- SiC(110) [F-43m] with a RuSb2(110) overlayer: r²SCAN+rVV10 with HSE06 band edges valence-band edge of RuSb2 above that of SiC 0.76 eV, conduction-band edge of RuSb2 above that of SiC -0.94 eV
- F-43m AlP(110) on P-4m2 AlGaAs2(100) [zincblende (110)]: r²SCAN+rVV10 (remark: not checked against measurements) valence-band edge of AlP above that of AlGaAs2 -0.91 eV, conduction-band edge of AlP above that of AlGaAs2 -0.40 eV
- P-4m2 InGaAs2(112) [zincblende (110)] on P-4m2 AlInAs2(112) [zincblende (110)], fit 2: r²SCAN+rVV10 with HSE06 band edges (remark: not checked against measurements) valence-band edge of InGaAs2 above that of AlInAs2 0.30 eV, conduction-band edge of InGaAs2 above that of AlInAs2 -0.54 eV
- TlInTe2(110) with a PtS(100) overlayer: r²SCAN+rVV10 with HSE06 band edges valence-band edge of PtS above that of TlInTe2 0.16 eV, conduction-band edge of PtS above that of TlInTe2 0.81 eV
- cubic ZnS(100) with a CuBr(100) overlayer, fit 2: r²SCAN+rVV10 with dielectric-dependent hybrid r²SCAN band edges (remark: not checked against measurements) valence-band edge of CuBr above that of ZnS 1.26 eV, conduction-band edge of CuBr above that of ZnS -0.03 eV
- Ag2BaS2(0001) with an Ag3PS4(010) overlayer: r²SCAN+rVV10 with HSE06 band edges valence-band edge of Ag3PS4 above that of Ag2BaS2 0.03 eV, conduction-band edge of Ag3PS4 above that of Ag2BaS2 0.34 eV
- Si3Ge(110) [diamond structure (100)] with a MgGeP2(100) overlayer, fit 3: r²SCAN+rVV10 (remark: not checked against measurements) valence-band edge of MgGeP2 above that of Si3Ge -0.55 eV, conduction-band edge of MgGeP2 above that of Si3Ge 0.68 eV
- ZnAl2S4(110) with a Cu2O(110) overlayer: r²SCAN+rVV10 with HSE06 band edges valence-band edge of Cu2O above that of ZnAl2S4 1.27 eV, conduction-band edge of Cu2O above that of ZnAl2S4 -0.19 eV